Simulation summary

HfNi4Au [F-43m] by HISS => theoretical bandgap 0.00 eV
NbPd$_{8}$Ti$_{3}$ [C2/m] by PBEsol => theoretical bandgap 0.00 eV
Ag$_{2}$SSe$_{3}$SiSr [P1] by evGW@r2SCAN => theoretical bandgap 1.55 eV
Al$_{2}$Pt$_{5}$Sc [I4/mmm] by LDA+U+SOC => theoretical bandgap 0.00 eV
AlCuNiZr [P-6m2] by HSEsol => theoretical bandgap 0.00 eV
OZr$_{2}$ [Pnnm] by r2SCAN+SOC => theoretical bandgap 0.00 eV
ordered Cd$_{0.5}$Hg$_{0.5}$S [P-4m2], superlattice period 4 + 4 by v2-sregTM => theoretical bandgap 0.32 eV
AlClS [P3m1] by optPBE-vdW => theoretical bandgap 3.72 eV
Ge$_{3}$Nb$_{2}$ [I4/mmm] by HSE06 => theoretical bandgap 0.00 eV
10H-zinc sulphide, (11-20)-plane biaxial strain: -1.5% by LDA => theoretical bandgap 1.97 eV; vs measured: unstrained ZnS (phase not stated): band gap 3.68 eV (300 K, direct)
BaHfN$_{2}$O$_{8}$ [C2/m] by HSE06 => theoretical bandgap 5.08 eV
Al$_{3}$GeRu$_{4}$ [P4/mmm], fixed Fe$_{4}$Al$_{3}$Ge cell by HSE06 => theoretical bandgap 0.00 eV
CoInZnZr [F-43m] by PBEsol => theoretical bandgap 0.00 eV
FeO$_{6}$Pb$_{2}$W [Fm-3m] by PBEsol+DMFT => theoretical bandgap 0.98 eV
GeS2 [P42/nmc] by DD-PBE0 => theoretical bandgap 2.39 eV; vs measured: GeS2 (phase not stated): band gap 3.4 eV
Re$_{2}$S$_{5}$TeW [P3m1], fixed WTa$_{2}$S$_{5}$Te cell by r2SCAN+D3(BJ) => theoretical bandgap 0.00 eV
ordered KNa$_{0.5}$Li$_{0.5}$Se [P-4m2], fixed K$_{2}$NaLiS$_{2}$ cell by HSE06 => theoretical bandgap 3.89 eV
O$_{8}$SrV$_{2}$Zr [P-3m1] by HSE06 => theoretical bandgap 4.65 eV
Ba3Zr2PbO9 [P-3m1], -2.25% biaxial strain in the (0001) plane, other dimensions held by HSE06 => theoretical bandgap 4.94 eV
CaC2-type barium peroxide, (110)-plane biaxial strain: -3% by GW (G₀W₀@HSE06) => theoretical bandgap 4.34 eV
La2Ge2Se [R-3m] by HSE06 => theoretical bandgap 0.00 eV
CCr$_{2}$LaSi$_{2}$ [P4/mmm], +1% uniaxial deformation along [001], cell otherwise fixed by HSE06 => theoretical bandgap 0.00 eV
RuRh4Al5 [P4/mmm], on the lattice of RuCo4Al5 by HSE12 => theoretical bandgap 0.00 eV
La2BiO2 [I4/mmm], -0.8% biaxial strain in the (001) plane by HSE06 => theoretical bandgap 0.00 eV
GaAl3PAs3 [Cm], -0.5% biaxial strain in the (010) plane by vdW-DF2 => theoretical bandgap 1.02 eV
AlHSSi$_{2}$ [P3m1] by PBE0 => theoretical bandgap 2.53 eV
I$_{2}$OSr$_{2}$ [Ibam], (100)-plane biaxial strain: -1% by vdW-DF-cx => theoretical bandgap 3.38 eV
CuPd$_{2}$Ti [I4/mmm] by HSE06 => theoretical bandgap 0.00 eV
MoS$_{6}$V$_{2}$ [R-3] by LDA => theoretical bandgap 0.00 eV
HfMoS$_{8}$Sn$_{2}$ [C2/m], at a pressure of 0.5 GPa by PBEsol => theoretical bandgap 0.00 eV
Ba$_{2}$CaO$_{3}$ [C2/c] by DD-r2SCANH => theoretical bandgap 5.69 eV
Co$_{4}$IrNb [F-43m] by HSEsol => theoretical bandgap 0.00 eV